Computed values

* NH2-terminated α-cristobalite SiO2(101) (4.9 NH2/nm²), band of the antisymmetric N-H stretch of weakly hydrogen-bonded NH2 bonded to Hf and Si (one mode per cell) at the reacting site after the step N-H* + HfCl4 → N-HfCl3* + HCl, lateral cell size 1.6 nm²: HSE06-D3(BJ) (remark: one of several forms of this termination; the product may have lower forms) ⟨d⟩ of the stretching bonds 1.017 angstrom
* aminated monoclinic HfO2(001), with 3.8 bridging NH2 and 3.8 bridging OH per nm², band of the Hf-Cl stretch of Cl bonded to Hf (the higher in wavenumber of 2 such; one mode per cell) at the reacting site after the step N-H* + HfCl4 → N-HfCl3* + HCl, 1.1 nm² cell: r2SCAN+rVV10 (remark: the product may have lower forms) ⟨d⟩ of the stretching bonds 2.347 angstrom, bond-parallel Cartesian force constant k∥ between the two bonded atoms 12.8 eV/Å²